Calculated properties

O2 adsorbed on Ru(0001) already carrying 4.9 C2H5 adsorbates per square nanometre, 1.02 nm² cell | r²SCAN+rVV10//rev-vdW-DF2 (remark: the same calculation in rev-vdW-DF2 missed its lab check on clean surfaces; an adsorbed state may be short-lived; the layer has a lower arrangement that the search missed; the search may have missed a lower arrangement of the layer) | adsorption energy E_ads (negative = bound) -1.14 eV